atomic boron on Cu(110), 1.8 B atoms/nm², most stable site
functional: rev-vdW-DF2
remark: this method missed its lab check on pure metals
adsorption energy of B relative to gas-phase BH3 − 3/2 H2 (negative = exothermic): 0.10 eV

InN (0001) growth surface, 2×2, with N adatoms and H surface coverage, reaction GaH(g) → GaH* (adsorption of a growth species), 1.30 nm² cell
functional: RPBE//r²SCAN+rVV10
remark: not checked against measurements; a bond of the slab itself opens
energy of the adsorbed system relative to the separated surface and adsorbate: -1.84 eV

one H2 molecule on free-standing pristine monolayer 1H-MoTe2
functional: rev-vdW-DF2 on r²SCAN+rVV10 geometries
remark: r2SCAN+rVV10 missed its lab check on the few such cases measured
E(physisorbed system) − E(clean surface) − E(free adsorbate): -0.046 eV

S(ads) on the (Ni,Si)-terminated (010) face of NiSi, axes b < a < c, 1.7 S atoms/nm², most stable site
functional: RPBE on rescaled rev-vdW-DF2 geometries
remark: the same calculation in rev-vdW-DF2 missed its lab check on pure metals
ΔE_S = E(S*) − E(*) − [E(H2S, gas) − E(H2, gas)]: -1.47 eV

B adsorbate on a ferromagnetic Ni(100) slab, 1.8 B atoms/nm², most stable site
functional: BEEF-vdW on rescaled rev-vdW-DF2 geometries
remark: the same calculation in rev-vdW-DF2 missed its lab check on pure metals
adsorption energy of B relative to gas-phase BH3 − 3/2 H2 (negative = exothermic): -1.45 eV

one Ne atom on free-standing graphene with a four-atom hole (one C and its three neighbours)
functional: rev-vdW-DF2 on r²SCAN+rVV10 geometries
remark: r2SCAN+rVV10 missed its lab check on the few such cases measured
E(physisorbed system) − E(clean surface) − E(free adsorbate): -0.036 eV